Simulation summary

r²SCAN gives Ga$_{2}$N$_{5}$PSi$_{2}$Sr$_{2}$ (#1) an enthalpy of formation of -0.94 eV atom⁻¹.
HSE gives Ag$_{2}$CdSe$_{3}$SiTe (#8) an enthalpy of formation of -0.42 eV atom⁻¹.
GGA-PBEsol predicts that Al$_{3}$NiRu$_{2}$ (#123) has an enthalpy of formation of -0.67 eV atom⁻¹.
LDA gives MgTiAuPt (F-43m) (remark: doubtful: it includes the strain energy of another functional's geometry) an enthalpy of formation of -0.69 eV atom⁻¹.
rSCAN predicts that LuSe$_{8}$V$_{2}$Y (#82) (remark: doubtful: it includes the strain energy of another functional's geometry) has an enthalpy of formation of -1.07 eV atom⁻¹.
r2SCAN+rVV10 predicts that NbNi$_{5}$ (#65) has an enthalpy of formation of -0.15 eV atom⁻¹.
PET-MAD-S 1.6 (machine-learned potential) predicts that AuV$_{5}$ (#65) has an enthalpy of formation of -0.03 eV atom⁻¹.
GGA-PBEsol predicts that AlRu$_{6}$Ta$_{2}$Zn$_{3}$ (#107) has an enthalpy of formation of -0.28 eV atom⁻¹.
WC gives SiN3Cl (P21/m) (remark: doubtful: it includes the strain energy of another functional's geometry) an enthalpy of formation of 0.20 eV atom⁻¹.
PET-OMAD-S+D3(BJ) (machine-learned potential) gives As$_{2}$BaCs$_{4}$Sb$_{2}$Sr$_{3}$ (#42) an enthalpy of formation of -0.81 eV atom⁻¹.
r²SCAN gives Rb2ScInBr6 (R-3) an enthalpy of formation of -1.86 eV atom⁻¹.
PET-MAD-S 1.6+D3(BJ) (machine-learned potential) gives MgZn3STe3 (Pm) an enthalpy of formation of -0.76 eV atom⁻¹.
r2SCAN+SOC predicts that Sc6Zn2HgAl3 (Cmmm) has an enthalpy of formation of -0.49 eV atom⁻¹.
r²SCAN gives BiClHg$_{3}$I$_{2}$ (#6) an enthalpy of formation of -0.38 eV atom⁻¹.
OFR2 gives ReNi5 (Cmmm) (remark: doubtful: it includes the strain energy of another functional's geometry) an enthalpy of formation of 0.02 eV atom⁻¹.
GGA-PBEsol gives Pb$_{3}$Te$_{4}$Zn (#160) an enthalpy of formation of -0.18 eV atom⁻¹.
r²SCAN gives L12 PtNi3 (Pm-3m) an enthalpy of formation of -0.09 eV atom⁻¹.
optPBE-vdW predicts that Sc2Ti4C3 (C2/m) has an enthalpy of formation of -0.63 eV atom⁻¹.
HSE predicts that AlGaPdRu (#47) (remark: doubtful: it includes the strain energy of another functional's geometry) has an enthalpy of formation of -0.87 eV atom⁻¹.
PET-OMAD-S (machine-learned potential) gives SrCuP (P-6m2) an enthalpy of formation of -0.83 eV atom⁻¹.
GGA-PBEsol predicts that AlCoHfIr (#216) has an enthalpy of formation of -0.77 eV atom⁻¹.
r²SCAN predicts that AgPt$_{2}$Y$_{2}$ (#71) has an enthalpy of formation of -1.02 eV atom⁻¹.
GAM predicts that Y3Zn2In (P4/mmm) has an enthalpy of formation of -0.32 eV atom⁻¹.
GGA-PBEsol predicts that ErMg$_{3}$ (#225) has an enthalpy of formation of -0.09 eV atom⁻¹.
WC gives Ba$_{2}$SrZn (#123) an enthalpy of formation of -0.08 eV atom⁻¹.
HSE gives Al$_{4}$Ga$_{2}$Sr (#65) an enthalpy of formation of -0.21 eV atom⁻¹.
MACE-MPA-0 (machine-learned potential) predicts that Ni$_{2}$ReTi$_{3}$ (#123) has an enthalpy of formation of -0.41 eV atom⁻¹.
r²SCAN predicts that RbSrRhF6 (P312) has an enthalpy of formation of -2.82 eV atom⁻¹.
vdW-DF2 gives CdLa$_{3}$O (#221) an enthalpy of formation of -1.46 eV atom⁻¹.
r²SCAN gives BeHg$_{3}$S$_{4}$ (#121) an enthalpy of formation of -0.46 eV atom⁻¹.
HSE gives CaNiGa2 (Cmcm) (remark: doubtful: it includes the strain energy of another functional's geometry) an enthalpy of formation of -0.52 eV atom⁻¹.
HSE06+D3(BJ) predicts that Ta$_{2}$Te (#129) has an enthalpy of formation of -0.31 eV atom⁻¹.